{"formula": "stack of nitrided GeO2 on Ge(001)", "case": "IF2", "xc": "HISS", "remark": "one small model of the interface; the same calculation in HSE06 missed its lab check", "hole barrier from Ge into amorphous GeO2 (VBM of Ge minus VBM of amorphous GeO2) [eV]": 3.85, "conduction band offset, EC(a-GeO2) − EC(Ge) [eV]": 1.50}
{"formula": "a stack of amorphous Al2O3 on monolayer MoS2", "case": "interface 2", "xc": "HISS", "remark": "one small model of the interface; the same calculation in HSE06 missed its lab check", "valence band offset (VBM of monolayer MoS2 less that of amorphous Al2O3) [eV]": 1.66, "conduction band offset (CBM of amorphous Al2O3 less that of monolayer MoS2) [eV]": 2.70}
{"formula": "ZrSe2 monolayer supported on a polar α-In2Se3-like Ga2Se3 monolayer", "case": "1×1-on-1×1 heterostructure, misfit strain in the polar layer, its tetrahedral side in contact, its dipole directed toward ZrSe2", "xc": "HSE06 on r2SCAN+rVV10 geometries", "remark": "not checked against measurements", "valence-band offset ΔEv (ZrSe2 minus polar layer) [eV]": -0.829, "valence-band maximum (VBM) energy of ZrSe2 aligned to the vacuum beneath the polar layer [eV]": -7.488, "CBO (ZrSe2 CBM minus polar-layer CBM) [eV]": -1.609, "ZrSe2 CBM referenced to the vacuum level on the polar-layer side [eV]": -6.301}
{"formula": "stack of nitrided SiO2 on Si(001)", "case": "IF2", "xc": "HISS", "remark": "one small model of the interface; the same calculation in HSE06 missed its lab check", "hole barrier from Si into amorphous SiO2 (VBM of Si minus VBM of amorphous SiO2) [eV]": 4.27, "conduction band offset, EC(a-SiO2) − EC(Si) [eV]": 2.86}